* TiSi2 in Fddd, randomly placed S atoms on Si sites, 11.9 per 100 lattice sites, or 18% of the Si sites: PBEsol root-mean-square displacement of the atoms from their lattice sites 0.10 Å, largest principal strain against the perfect crystal at equal volume (in any cell, uncertain by up to 2 points) 1.1 %
* P42/nmc-phase Hf0.5Zr0.5O2 whose cation sites are 3.12% Ba and whose O sites are 1.56% vacant, the vacancies compensating the dopant, clamped to the polar phase's (001) plane at 0% biaxial strain, in its own lowest orientation, one quasi-random Zr16Hf15BaO63 cell: r²SCAN+rVV10 (remark: this method missed its lab check; the tetragonal cell is distorted, and is tetragonal only on average) energy relative to the polar Pca21 film 60.3 meV per formula unit
* rhombohedral LaAlO3, interstitial nitrogen atom (N_i): HSE06 (remark: the guest may have taken a host atom's site) distance from the N atom to its nearest neighbour, Al (charge -3) 1.88 Å
* N on O's site near the interface of amorphous SiO2 on amorphous InGaZnO4, 1.3 Å into the amorphous InGaZnO4 from interface 1: r2SCAN (remark: one site in one model; the glass itself may hold the carrier; includes a wider rearrangement of the stack; an unsure charge correction; its depth differs with its charge; the same calculation in HSE06 missed its lab check) transition level above valence band of amorphous InGaZnO4 (+3/+2) 1.13 eV, transition level above valence band of amorphous InGaZnO4 (+3/0) 0.96 eV, transition level above valence band of amorphous InGaZnO4 (+2/0) 0.88 eV